Crystal & Symmetry & Functional & Result \\
\hline
GaHf$_{3}$N$_{2}$ & P$\bar{6}$m2, hexagonal & r²SCAN & density 12.43 g/cm³; energy above competing phases 89 meV/atom; cohesive energy 6.64 eV/atom; states at Fermi level 0.42 per eV per atom \\
RbHCl$_{2}$(312) surface & I4/mcm, tetragonal & r²SCAN & surface energy 0.16 J/m2 \\
Fe$_{5}$Co$_{6}$Ge(100) surface & Immm, orthorhombic & r²SCAN & work function 4.86 eV \\
SrMgP2O7 & P21/c & diffusion Monte Carlo on cohesion (with LDA's fixed nodes, against r²SCAN) & correction by diffusion Monte Carlo to the cohesive energy -0.02 eV per atom \\
Cs$_{2}$LiVO$_{4}$ & Cmc2$_{1}$, orthorhombic & HSE06 & computed least direct gap 5.71 eV \\
Ba$_{3}$Te$_{4}$O$_{11}$ & P$\bar{1}$, triclinic & diffusion Monte Carlo on cohesion (with LDA's fixed nodes) & cohesive energy by diffusion Monte Carlo 4.34 eV per atom \\
Zr$_{2}$MnFe$_{3}$ & R$\bar{3}$m, rhombohedral & r²SCAN & formation energy -0.19 eV/atom \\
Ag3MnCl6 & P21/c & HSE06 & computed least direct gap 1.48 eV; density 4.04 g/cm³; energy above competing phases 28 meV/atom \\